DFT results

1. La1 Nb1 O1 Pb2 S5 [Pmm2, No. 25]: MACE-MPA-0 (machine-learned potential) maximum zone-centre vibrational frequency of the computational cell 363.8 cm^-1